crystal; space group; method; remark; formation energy per atom [eV per atom]; experimental value
Zn3MgGe4As8; P1, #1; DFT-PBEsol; -; -0.14; -
MgLi2SiSe4; I-4, #82; MS2; doubtful: it includes the strain energy of another functional's geometry; -1.05; -
MgCdSn2Sb4; I-4; DFT-PBEsol; -; -0.05; -
Cu2BaO3; Cmmm, #65; r²SCAN+rVV10; doubtful: it includes the strain energy of another functional's geometry; -1.53; -
In5N2AsSb2; Cm, #8; DFT-HSE06; -; 0.07; -
Au3TaSe2Te2; Cmm2; DFT-r2SCAN; -; -0.31; -
Ga2HfSc3C2; P3m1, #156; DFT-PBEsol; -; -0.63; -
Al2Cu6B; Fm-3m, #225; PET-MAD-S 1.6 (machine-learned potential); -; 0.03; -
AlGa2BP4; Amm2, #38; DFT-HSE06; -; -0.37; -
Hf2OS; P6_3/mmc, #194; DFT (LDA); doubtful: it includes the strain energy of another functional's geometry; -2.13; -
AlIn3N3As; Pm, #6; DFT-r2SCAN; -; -0.20; -
ZnCd6S2Se5; R3m, #160; DFT-r2SCAN; -; -0.78; -
InAuLaCa; F-43m, #216; vdW-DF-cx; -; -0.64; -
SnLi2Na2O4; C2/m, #12; TM; doubtful: the cell isn't fully relaxed; -1.86; -
TiCu2Zn; Fm-3m; WC; doubtful: it includes the strain energy of another functional's geometry; -0.20; -
RbCsO2Cl; Cm, #8; DFT-PBEsol; -; -1.27; -
Nb5TaK2O16; P1, #1; SevenNet-0 (machine-learned potential); -; -2.58; -
InMg2SrGe; I4mm, #107; DFT (LDA); -; -0.45; -
Sn4Se3Te; Cmmm, #65; r²SCAN+SOC; -; -0.35; -
MgCaGe3; Pmn2_1, #31; DFT-r2SCAN; -; -0.24; -
AgAuRb2S2; C2/m, #12; DFT-r2SCAN; -; -0.83; -
Sn4SiGe3; Cm, #8; DFT-PBEsol; -; 0.07; -
MgBaS2O8; R-3, #148; SevenNet-0+D3(BJ) (machine-learned potential); -; -2.24; -
germanium dioxide (GeO2); P2_1/c, #14; DFT (LDA); doubtful: it includes the strain energy of another functional's geometry; -1.87; GeO2 (amorphous): formation enthalpy = -128.3 kcal/mol, or -1.855 eV/atom (298 K, glass)
CdAg2SiTe4; I-42m, #121; SevenNet-l3i5 (machine-learned potential); -; -0.20; -
HgMgLi2N2; R3m, #160; DFT-PBEsol; -; -0.22; -
SnHfTe4; P3m1, #156; DFT (LDA); -; -0.43; -
SnCdNa2S4; I-4, #82; WC; doubtful: it includes the strain energy of another functional's geometry; -0.79; -
GaInMo2O6; Pm, #6; DFT-HSE06; -; -1.52; -
Al3InBSb5; R3m, #160; PET-OMat-S (machine-learned potential); -; 0.10; -
In3BPSb3; R3m, #160; DFT-HSE06; -; 0.10; -
AlLu; Pm-3m, #221; DFT-r2SCAN; -; -0.43; -